Calculated properties

DFT-HSE06 predicts that Os on Sn's site in rutile SnO2 (space group P42/mnm) (charge +3, spin 1/2, about D2h symmetry, nucleus: Sn with 6 O at 2.03 to 2.23 Å, 3.8 Å from the atom with the most spin, mean of 4 alike) (remark: the isotropic part lacks core polarization) has a principal ¹¹⁹Sn hyperfine value (smallest in size) of -10.1 MHz, a principal ¹¹⁹Sn hyperfine value (middle in size) of -11.3 MHz and a principal ¹¹⁹Sn hyperfine value (largest in size) of -21.2 MHz.
DFT-HSE06 predicts that Sc on Hf's site next to Sn on Hf's site in monoclinic HfO2 (space group P21/c) (charge 0, spin 1/2, about C1 symmetry, nucleus: Sn with 7 O at 2.03 to 2.42 Å, part of the defect, 5.83 Å from the atom with the most spin) (remark: the isotropic part lacks core polarization) has a principal ¹¹⁹Sn hyperfine value (smallest in size) of 2.28 MHz, a principal ¹¹⁹Sn hyperfine value (middle in size) of 2.51 MHz and a principal ¹¹⁹Sn hyperfine value (largest in size) of 2.74 MHz.